In2GaAlAs3P (Cm) (+1.2% biaxial strain in the (001) plane) was studied in PBE0@PBE, where its calculated smallest direct gap equals 1.805 eV. Within DFT-HSE06, a sheet of SnGeSe2 (+2% uniaxial strain along a shortest lattice vector) is found to have a calculated smallest direct gap of 1.622 eV.